Computed values

We ran PET-OMat-S (machine-learned potential) on B19 AuTi and found that its E$_{form}$ is -0.4 eV/atom.